Calculated properties

Q: What does r²SCAN+rVV10 give for the etch step (*O)2Si(CH3)2 + HCl(g) → (*O)2SiCl(CH3) + CH4(g) (HCl replacing CH3) on amorphous SiO2 with a surface Si-CH3 density of 4.1 nm⁻² (at the Si that starts bonded to O at 1.64, O at 1.65, C at 1.84 and C at 1.85 Å, whose 1.84 Å bond breaks, 1.45 nm² cell) (remark: this method missed its lab check on barriers; may include the release of crowding strain; one patch of a glass that a learned potential made; one site of one small amorphous model)?
A: The activation barrier relative to the adsorbed reactants is 1.79 eV, the ΔE‡ measured from the separated reactants is 1.47 eV and the backward barrier from the surface-bound products is 2.99 eV.

Q: What does HSE06-D3(BJ)//r²SCAN+rVV10 give for the reaction O-H* + Ru(EtCp)2 → O-Ru(EtCp)* + EtCpH (Ru(EtCp)2 = bis(ethylcyclopentadienyl)ruthenium) at a full inhibitor layer of acetic acid (bound by AcOH + OH* → C2H3O2* + H2O; 5.4 per nm²) on non-crystalline Al2O3 with 7.2 surface OH groups per square nanometer (1.11 nm² cell) (remark: not checked against measurements; crowded by its periodic images; from a constrained structure, not a true saddle; one patch of a glass that a learned potential made; the reference layer relaxed to a lower form; the slab has a lower form)?
A: The activation energy from the adsorbed state is 6.71 eV.

Task: estimate the r²SCAN+rVV10 result for the reaction Si-H* + SiH2I2 → Si-I* + SiH3I on Si(100)-(2×1):H with one H per dimer atom (1.18 nm² cell) (remark: this method missed its lab check on barriers).
Answer: activation energy from the adsorbed state 1.42 eV and transition-state energy referenced to the reactants at infinite separation 1.05 eV

Task: estimate the rev-vdW-DF2//r²SCAN+rVV10 result for the reaction MoCl5 → MoCl5* (between the inhibitors) at a full inhibitor layer of ethanol (bound by EtOH → C2H5O* + ½ H2; 6.7 per nm²) on clean W(110) surface (1.48 nm² cell) (remark: not checked against measurements; the adsorbed precursor is ionized, so this holds only at about one per cell; the inhibitors move aside, over an unknown barrier; the top may be a constrained point on the way into the layer).
Answer: activation energy from the adsorbed state 1.85 eV